DFT results

| Formula | Symmetry | Functional | Result |
|---|---|---|---|
| TaW4 | R-3m | DFT-HSE06 | DOS near E_F (about ±0.2 eV) 0.311 states/eV per atom |
| F6PdSr | R-3 | DFT-r2SCAN | volume 15 Å3/atom |